Simulation summary

At the DFT-r2SCAN level, a neutral Cu vacancy in BaCuS3 [P21] (Cu-rich) shows an E_form of 1.4 eV.
At the DFT-r2SCAN level, a neutral carbon monovacancy in rhombohedral Ga₂V₅C₃ [R-3m, No. 166] (C-rich limit) shows an E_form of 1.2 eV.
According to DFT-r2SCAN, a neutral sulfur monovacancy in rhombohedral Tl₃SbS₃ [R3m, No. 160] (S-rich limit) has an E_form of 1.8 eV.
At the DFT-r2SCAN level, a neutral Zn vacancy in PtZnSn [F-43m] (Zn-rich) shows an E_form of 1.2 eV.
According to r2SCANh, a neutral sulfur monovacancy in tetragonal InCu₂BS₄ [I-4, No. 82] (S-rich limit) has an E_form of 2.4 eV.
According to DFT-r2SCAN, a neutral oxygen monovacancy in bunsenite (NiO) (O-rich limit) has an E_form of 3.9 eV.
According to DFT-r2SCAN, a neutral nitrogen monovacancy in rhombohedral Zr₃N₂ [R-3m, No. 166] (N-rich limit) has an E_form of 3.9 eV.
According to DFT-r2SCAN, a neutral oxygen monovacancy in tetragonal CrGaNiO₄ [P4₁22, No. 91] (O-rich limit) has an E_form of 4.7 eV.